Computed values

compound & space group & case & theory & result \\
\hline
F6 In2 Mn1 & #2 & evaluated at temperature T = 300 K & r2SCAN+U & lattice thermal conductivity κ$_{L}$ in the a direction 1.5 W/mK; lattice thermal conductivity along [010] 1.9 W/mK; c-axis phonon thermal conductivity k$_{ph}$ 2.0 W/mK \\
Al1 As4 In3 & #215 & Al 2p, reference: aluminium, in space group 225 & r2SCAN meta-GGA & E$_{B}$ referred to the valence-band maximum (VBM) 72.94 eV; core-level shift (CLS) 0.24 eV; core-level shift in the initial-state approximation -0.31 eV; screening contribution to ΔE$_{B}$ 0.55 eV \\
MgPtTeO6 & P42nm & at 600 K & r2SCAN meta-GGA & cutoff frequency for 50% of the phonon heat transport 81 cm⁻¹; cutoff frequency for 90% of the phonon heat transport 164 cm⁻¹ \\
CaCrTi(PO4)3 & R3c & at 300 K & r2SCAN+U & cutoff frequency for 50% of the phonon heat transport 86 cm⁻¹; cutoff frequency for 90% of the phonon heat transport 287 cm⁻¹ \\
Sr3(BO3)As & P63/mmc & - & r2SCAN meta-GGA & 1D u$_{rms}$(Sr) at 0 K 0.042 angstrom; 1D u$_{rms}$(B) at 0 K 0.053 angstrom; 1D u$_{rms}$(As) at 0 K 0.045 angstrom; 1D u$_{rms}$(O) at 0 K 0.060 angstrom \\
CaGa4O7 & C2/c & - & r2SCAN meta-GGA & RMS atomic displacement (Ca, a axis, 298 K) 0.097 angstrom; root-mean-square displacement of calcium atoms along b at 298 K 0.089 angstrom; r.m.s. amplitude of thermal vibration of Ca along the c-axis at T = 298 K 0.085 angstrom; RMS atomic displacement (Ga, a axis, 298 K) 0.084 angstrom; root-mean-square displacement of gallium atoms along b at 298 K 0.078 angstrom; r.m.s. amplitude of thermal vibration of Ga along the c-axis at T = 298 K 0.076 angstrom \\
trigonal lithium metaniobate & - & - & r2SCAN meta-GGA & NLO coefficient d$_{powder}$ 13.5 pm/V; maximum SHG coefficient d for parallel pump and harmonic polarizations 23.4 pm/V; Miller's delta 0.227 pm/V \\
dizinc titanate & #227 & p-type carriers & r2SCAN + spin-orbit coupling & thermopower S with 1e+18 carriers/cm³ at 300 K 654 μV K⁻¹; thermopower S with 1e+19 carriers/cm³ at 300 K 456 μV K⁻¹; thermopower S with 1e+20 carriers/cm³ at 300 K 263 μV K⁻¹; thermopower S with 1e+21 carriers/cm³ at 300 K 109 μV K⁻¹ \\
Fe1 Pt1 Sb2 Zr2 & #122 & - & r2SCAN meta-GGA & highest infrared-active longitudinal optical mode frequency 289 cm⁻¹ \\
aluminium nitride & #136 & - & r2SCAN meta-GGA & r.m.s. amplitude of thermal vibration of Al along the c-axis at T = 298 K 0.054 angstrom; square root of the mean-square displacement (MSD) of Al along an axis normal to c at 298 K 0.058 angstrom; r.m.s. amplitude of thermal vibration of N along the c-axis at T = 298 K 0.058 angstrom; square root of the mean-square displacement (MSD) of N along an axis normal to c at 298 K 0.061 angstrom \\
CaSnV2O8 & C2/m & at 300 K & r2SCAN meta-GGA & cutoff frequency for 50% of the phonon heat transport 59 cm⁻¹; cutoff frequency for 90% of the phonon heat transport 214 cm⁻¹ \\
Li1 Mn1 O5 P1 & #2 & - & r2SCAN+U & 1D u$_{rms}$(Li) at 298 K 0.174 angstrom; 1D u$_{rms}$(Mn) at 298 K 0.058 angstrom; 1D u$_{rms}$(P) at 298 K 0.060 angstrom; 1D u$_{rms}$(O) at 298 K 0.082 angstrom \\